Within DFT-r2SCAN, the (100) surface of SrZrO3 (Pnma) (8.7 Å film) is found to have a specific surface energy of 1.3 J/m2.
As measured, Al (Fm-3m) has a mean surface energy of 1.08 J/m² (at the melting point). The (10-11) surface of Al (R-3m) (17.5 Å film) was studied in DFT-PBEsol, where its specific surface energy equals 0.7 J/m2.
an ordered In0.4Al0.6As(11-20) slab (R3m) (8.3 Å slab) was studied in DFT (LDA) (remark: doubtful: it includes the strain energy of another functional's geometry), where its specific surface energy equals 0.7 J/m2.
Within PBE+D3(BJ), a WZ aluminum arsenide(10-10) slab (10.3 Å slab) (remark: doubtful: it includes the strain energy of another functional's geometry) is found to have a specific surface energy of 0.9 J/m2.